First-principles data

rev-vdW-DF2 predicts that the RhAl₃ (0001) surface (space group #194) (15.5 Å slab) has a work function of 4.02 eV.

r2SCAN predicts that the Ir₂Ni (001) surface (space group #139) (10.8 Å slab) has a work function of 5.68 eV.

PBEsol predicts that the VRu₃ (101̄0) surface (space group #194) (9.3 Å slab) has a work function of 4.80 eV.

HSE06 gives the (110) surface of Hf4CN (space group I41md) (8.0 Å film) a work function of 3.34 eV.

HSE12s predicts that the (100) surface of ScZr2Ni2 (space group P4/mbm) (10.9 Å film) has a work function of 3.83 eV.

vdW-DF3-opt1 gives a slab cut parallel to the (100) plane of BaPd₂Sb₂ (t ≈ 7 Å, outermost Pd atoms replaced with Cu) a work function of 3.95 eV.

HSEsol predicts that the V₄InGaC₂ (112̄0) surface (space group #187) (7.4 Å slab) has a work function of 3.83 eV.

optB86b-vdW predicts that the AuAgSb (110) surface (space group #216) (9.1 Å slab) has a work function of 4.76 eV.